{"formula": "amorphous In-Ga-Zn oxide (In:Ga:Zn = 1:3:6)", "case": "Ga atom (bonded to 4 O; 3.02 Å from the defect) at an O vacancy (charge +2; the missing O was bonded to 1 In and 3 Zn; nearest metals Zn at 2.2 Å, In at 2.4 Å, Zn at 2.8 Å, Ga at 3.0 Å and Zn at 3.0 Å)", "xc": "HSE06 on r2SCAN geometries", "remark": "such values missed their lab check; a learned potential made the glass; the sign means little, as η is near 1", "⁷¹Ga quadrupole coupling constant (C_Q) [MHz]": -9.4}